Calculated properties

At the RPBE//r2SCAN+rVV10 level, the etch step (*O)3SiCl + HF(g) + HF(g) → (*O)3SiF + HCl(g) + HF(g) (HF replacing Cl, with a second HF as the proton's relay) on (101)-oriented SiO2 in the alpha-cristobalite phase with 4.9 surface Cl atoms per nm² (simulation box with 1.63 nm² in-plane area) (remark: r2SCAN+rVV10 missed its lab check on barriers) shows an activation barrier (from the adsorbed state) of 1.18 eV, a transition-state energy (relative to the separated reactants) of 1.18 eV and a reverse barrier (from the adsorbed products) of 1.70 eV.
According to rev-vdW-DF2//r2SCAN+rVV10, the etch step (*Si)SiBr3 → *SiBr + SiBr2(g) (SiBr2 leaving; once the site has reacted with 2 HBr) on Si(100)-(2×1) slab fully Br-capped at the dimers, one Br per dimer atom (periodic surface cell, 1.18 nm² in area) (remark: r2SCAN+rVV10 missed its lab check on barriers; includes the strain of a crowded layer) has an activation barrier of 0.99 eV and a reverse barrier (from the adsorbed products) of 1.15 eV.